Computed values

Formula & System & Functional & Remark & Average Ca polar off-centering along a [angstrom] & Mean Ca polar displacement ⟨u$_b$⟩ [angstrom] & Site-averaged Ca polar displacement δ$_c$ [angstrom] & Ionic polarisation using formal charges [μC/cm2] \\
\hline
rock-salt-structured CaO with Ca-site Zn substitution (2 in 16 f.u.) & one quasi-random cell, stress-free, space group Fmm2, pseudocubic axes a ≤ b ≤ c & r2SCAN+rVV10 & not checked against measurements; functionals disagree on whether it's polar; includes local shifts around the defects & 0.000 & 0.001 & 0.001 & 0.3 \\